First-principles data

- GaSnO(BO3) in Pnma, at 600 K: r2SCAN cubic forces at classical thermal displacements percent of harmonic 19, four phonon percent of heat carrying phonons scattering 10, tunnelling percent of conductivity 16
- K3AsSe3 in P213, calculated at 300 K: r2SCAN+rVV10 cubic forces at classical thermal displacements percent of harmonic 27, four phonon percent of heat carrying phonons scattering 13, tunnelling percent of conductivity 42
- IrSi3As2 in P1, calculated at 600 K: r2SCAN cubic forces at classical thermal displacements percent of harmonic 20, four phonon percent of heat carrying phonons scattering 6, tunnelling percent of conductivity 1
- orthorhombic MnYO3, calculated at 300 K: r2SCAN+U cubic forces at classical thermal displacements percent of harmonic 15, four phonon percent of heat carrying phonons scattering 5, tunnelling percent of conductivity 9